First-principles data

With MS2, we obtain for Cs2CdPbF6 (Fm-3m) a calculated direct gap Eg,dir of 4.545 eV.